Computed values

Within DFT-PBEsol, a Si$_{2}$As$_{2}$O(010) slab in Cmc2$_{1}$ (thickness t = 9.5 Å) is found to have a mean distance to the closest neighbouring atom of 1.936 Å, a height difference between the highest and lowest nuclei in the film of 6.046 Å and a smallest interatomic separation of 1.661 Å. Within DFT-PBE, a rock salt ZnO(110) slab in Fm$\bar{3}$m (thickness t = 7.7 Å) is found to have a mean distance to the closest neighbouring atom of 2.087 Å, a height difference between the highest and lowest nuclei in the film of 6.001 Å and a smallest interatomic separation of 2.063 Å.